Calculated properties

adsorbate-free Mo(110), surface Mo atom (bonded to 10 Mo, and to 2 C and W of the adsorbate; 0.1 Å above the adsorbate-free surface's top heavy atom) beside the adsorbed product of the step W(CO)6 → W(CO)5* + CO*, coverage = 0.89/nm2
functional: r²SCAN ΔSCF on r²SCAN+rVV10 geometries
remark: its lab check passed, but had no case like this; the product may have lower forms
EB(Mo 3d5/2) (EF = 0, calibrated to one experimental line): 227.83 eV
Mo 3d5/2 binding energy shift relative to the substrate peak: -0.06 eV
Mo 3d5/2 core-level shift excluding final-state screening, relative to the same line of the substrate: -0.06 eV
Mo 3d5/2 XPS shift due to final-state effects, measured from the substrate's own peak: 0.00 eV